First-principles data

HSE06 predicts that a neutral Bi-on-La antisite (next to 2 Bi, 8 La and 2 Sn) in La6SnBi (P4/mmm) (32-atom cell, from the pure elements) (remark: doubtful: it includes the strain energy of another functional's geometry) has a defect formation energy of -1.3 eV.